Calculations on the Sb-for-Si substitution at an undercoordinated Si site (three Si–N back bonds, one dangling bond) near the interface in SiO₂-capped Si₃N₄ (within non-crystalline Si₃N₄, 2.0 Å from interface no. 1) with r2SCAN (remark: one site in one model; shallow levels aren't counted; the defect moves or rebonds away from this site) yield a stable charge with the Fermi level at the VBM of amorphous Si3N4 of 0.00 e and a stable charge with the Fermi level at the CBM of amorphous Si3N4 of -2 e.